CmPt2 (space group Fd-3m, #227) was studied in DFT (r2SCAN), where its normalized volume derivative of the magnetic moment, (V/M)(dM/dV) equals 0.09 and its bulk modulus of elasticity equals 172 GPa. gallium chromium tin oxide (GaCrSnO6) (space group P4_2nm, #102) was studied in r2SCAN+U, where its normalized volume derivative of the magnetic moment, (V/M)(dM/dV) equals 2.68 and its bulk modulus of elasticity equals 218 GPa.